Computed values

Sr<sub>2</sub>Pt<sub>2</sub>Al<sub>3</sub>(100) surface (C2/m, no. 12), 4.9 Å film | HSE06 (remark: doubtful) | WF 2.28 eV
Pd<sub>3</sub>Sn<sub>4</sub>(10-11) surface (R-3m, no. 166), 11.0 Å film | GGA-PBEsol | WF 4.40 eV
Ta<sub>2</sub>W<sub>3</sub>Mo<sub>2</sub>, (10-11) slab, about 11 Å thick (on the ordered crystal's own axes) | GGA-PBEsol | WF 3.96 eV
Fe<sub>2</sub>CuAl<sub>3</sub>(110) surface (P4/mmm, no. 123), 6.1 Å film | HSE06 (remark: doubtful) | WF 4.63 eV